DFT results

When Sc4NiZnAlGa in R3m, no. 160 is calculated with vdW-DF2, the electronic DOS in a window of about ±0.2 eV centered on the Fermi energy is 0.684 states/eV per atom.
We ran LDA (VWN) on intermetallic TaPd8 in I4/mmm, no. 139 and found that its electronic DOS in a window of about ±0.2 eV centered on the Fermi energy is 0.812 states/eV per atom.
We ran TPSS on titanium nickel germanide (TiNiGe) in P-62m, no. 189 (pressurized to 20 GPa) and found that its electronic DOS in a window of about ±0.2 eV centered on the Fermi energy is 0.605 states/eV per atom.
We ran LDA on intermetallic Ti4TaAl5 in P4/mmm, no. 123 and found that its electronic DOS in a window of about ±0.2 eV centered on the Fermi energy is 0.795 states/eV per atom.